DFT results

## CuLa3O in Pnma
DFT-r2SCAN results
interband contribution to ε2 at 0.5 eV: 63
interband contribution to ε2 at 0.75 eV: 49
interband contribution to ε2 at 1 eV: 39
interband contribution to ε2 at 1.25 eV: 34
interband contribution to ε2 at 1.5 eV: 29
interband contribution to ε2 at 2 eV: 16

## CaSc2Au3 in P4/mmm
DFT-r2SCAN results
interband contribution to ε2 at 3 eV: 8.2
interband contribution to ε2 at 5 eV: 6.7

## rock-salt indium monotelluride
r2SCAN+rVV10 results
interband contribution to ε2 at 3 eV: 15
interband contribution to ε2 at 5 eV: 7.0

## AlAu3Ba2Ga4 in P-4m2
DFT-r2SCAN results
interband contribution to ε2 at 3 eV: 11
interband contribution to ε2 at 5 eV: 6.0

## Sr4Pt2Bi5 in P2/m
r2SCAN+rVV10 results
interband contribution to ε2 at 3 eV: 12
interband contribution to ε2 at 5 eV: 6.0

## CaMnCoGe2 in I-4m2
DFT-r2SCAN results
interband contribution to ε2 at 3 eV: 15
interband contribution to ε2 at 5 eV: 7.6

## AgMg3Sr2 in R-3m
DFT-r2SCAN results
interband contribution to ε2 at 0.5 eV: 77
interband contribution to ε2 at 0.75 eV: 35
interband contribution to ε2 at 1 eV: 33
interband contribution to ε2 at 1.25 eV: 22
interband contribution to ε2 at 1.5 eV: 16
interband contribution to ε2 at 2 eV: 6.6

## NbNi6Ti in P-6m2
DFT-r2SCAN results
interband contribution to ε2 at 0.5 eV: 17
interband contribution to ε2 at 0.75 eV: 26
interband contribution to ε2 at 1 eV: 28
interband contribution to ε2 at 1.25 eV: 42
interband contribution to ε2 at 1.5 eV: 44
interband contribution to ε2 at 2 eV: 46

## AuTiV in P4/nmm
DFT-r2SCAN results
interband contribution to ε2 at 3 eV: 21
interband contribution to ε2 at 5 eV: 10

## La4RhSi in C2/c
DFT-r2SCAN results
interband contribution to ε2 at 0.5 eV: 70
interband contribution to ε2 at 0.75 eV: 54
interband contribution to ε2 at 1 eV: 39
interband contribution to ε2 at 1.25 eV: 27
interband contribution to ε2 at 1.5 eV: 25
interband contribution to ε2 at 2 eV: 21

## CrNi in P4/mmm
DFT-r2SCAN results
interband contribution to ε2 at 0.5 eV: 50
interband contribution to ε2 at 0.75 eV: 44
interband contribution to ε2 at 1 eV: 40
interband contribution to ε2 at 1.25 eV: 39
interband contribution to ε2 at 1.5 eV: 24
interband contribution to ε2 at 2 eV: 35

## Ba3Cu6Ga5 in Immm
DFT-r2SCAN results
interband contribution to ε2 at 3 eV: 10
interband contribution to ε2 at 5 eV: 5.5

## antiperovskite AlCHo3
DFT-r2SCAN results
interband contribution to ε2 at 3 eV: 17
interband contribution to ε2 at 5 eV: 5.6

## Fe6IrRh in P4/mmm
DFT-r2SCAN results
interband contribution to ε2 at 3 eV: 18
interband contribution to ε2 at 5 eV: 7.1

## Y2IrCu2 in C2/m
DFT-r2SCAN results
interband contribution to ε2 at 3 eV: 13
interband contribution to ε2 at 5 eV: 6.3

## Ca2Rh2Zn3 in C2/m
DFT-r2SCAN results
interband contribution to ε2 at 3 eV: 8.0
interband contribution to ε2 at 5 eV: 4.0